DFT (r2SCAN) predicts that rhombohedral Bi2 Hf2 O9 Rb4 (space group R-3m) has a formation energy from the elements of -2.30 eV per atom.
BEEF-vdW, on RPBE's structures gives an orthorhombic O10 Ru3 Ti2(100) slab (space group Cmmm) (slab: large) a BEEF-vdW oxygen adsorption energy E_ads of 2.65 eV, a BEEF-vdW-computed energy of adsorption for OOH of 4.02 eV and a difference in adsorption energies (O minus OOH) at the BEEF-vdW level of -1.37 eV.